{"formula": "Bi2 S1 Sb2 Se1 Te4", "sg": "Cm", "xc": "DFT-PBE", "remark": "doubtful: it includes the strain energy of another functional's geometry", "mixing enthalpy with respect to Cm BiSbSeTe₂ and Cm BiSbSTe₂ [meV/atom]": -0.622}